C49 ZrSi2, Ga substitutional on Si (next to 4 Si and 4 Zr), 1-in-20 doping, with +1.2% equibiaxial strain parallel to (001) | r2SCAN meta-GGA | density of electronic states g(E) within roughly 0.4 eV on either side of the Fermi level: 0.202 states/eV per atom
hexagonal Ta5Si3 (space group P63/mcm), neutral missing Ta atom (8-fold site), 32-atom supercell | r2SCAN meta-GGA | density of electronic states g(E) within roughly 0.4 eV on either side of the Fermi level: 0.605 states/eV per atom
Ti3HfCN3 (space group P4/mmm), neutral missing Ti atom (next to 6 N), 32-atom supercell | DFT (PBE) | density of electronic states g(E) within roughly 0.4 eV on either side of the Fermi level: 0.339 states/eV per atom
Cu2Sb-type MnAlGe (space group P4/nmm), neutral missing Mn atom, 24-atom supercell | revTPSS | density of electronic states g(E) within roughly 0.4 eV on either side of the Fermi level: 0.407 states/eV per atom | DOS spin polarization near EF: -14.37 % | cell spin magnetic moment: 13.14 μ_B | maximum site-projected spin moment: 2.263 μ_B
GaAl (space group Pm) | DFT (PBE) | density of electronic states g(E) within roughly 0.4 eV on either side of the Fermi level: 0.363 states/eV per atom
B2 FeCo, Mn substitutional on Fe, 1 out of 16 | DFT (PBEsol) (remark: doubtful) | density of electronic states g(E) within roughly 0.4 eV on either side of the Fermi level: 0.709 states/eV per atom | DOS spin polarization near EF: -49.71 %
ScBS3 (space group I-4m2), Si substitutional on B, 1 out of 5 | DFT-LDA (remark: doubtful) | density of electronic states g(E) within roughly 0.4 eV on either side of the Fermi level: 0.083 states/eV per atom
HfZrCoNi3Si4 (space group P2) | r2SCAN meta-GGA | density of electronic states g(E) within roughly 0.4 eV on either side of the Fermi level: 0.448 states/eV per atom | DOS spin polarization near EF: -0.31 % | maximum site-projected spin moment: 1.006 μ_B | formation energy referenced to the C222 phases of Hf2CoNi3Si4 and Zr2CoNi3Si4: 0.384 meV per atom